{"compound": "Li3PtO4", "space_group": "P2/c", "method": "r2SCAN meta-GGA", "energy of formation [eV/atom]": -1.50}